Computed values

PBEsol run on CrTi2Zr2N5 [Immm], ε_[100] = +1.5%, uniaxial finished: density of states within about 0.2 eV of the Fermi level = 0.400 states/eV per atom, spin polarisation near the Fermi level = 4.70 %, largest spin moment on one atom = 2.494 μB, energy relative to the unstrained cell = 2.829 meV/atom, uniaxial stress, positive in tension = 5.926 GPa
PBEsol run on Pt2NiRu [P4/mmm] finished: volume = 14 Å³/atom
PBE run on CoTiGe [P-62m], under biaxial strain of -0.75% in the (0001) plane finished: largest spin moment on one atom = 0.174 μB, energy relative to the unstrained cell = 1.167 meV/atom, mean in-plane stress, positive in tension = -1.694 GPa
PET-MAD-S 1.6 (machine-learned potential) run on ordered W0.5Mo0.5Pt [Pm], ε_[001] = +3%, uniaxial finished: energy relative to the unstrained cell = 11.77 meV/atom, uniaxial stress, positive in tension = 8.063 GPa
PET-OMat-S (machine-learned potential) run on Mo2ZrN3 [P6_322] finished: lowest optical phonon at the zone centre (negative if imaginary) = 128.3 cm⁻¹
PBE+D3(BJ) run on BiAsS3, atomically thin sheet, in the BiSbS3 lattice finished: ionization energy = 6.0 eV
PET-MAD-S 1.6 (machine-learned potential) run on ordered Cs0.5Rb0.5I4 [Pc] finished: formation energy = -0.9 eV/atom
GFN1-xTB (tight binding) run on titanium dioxide [P3_221], +1.6% biaxial strain parallel to (0001), zero out-of-plane strain finished: lowest optical phonon at the zone centre (negative if imaginary) = 70.17 cm⁻¹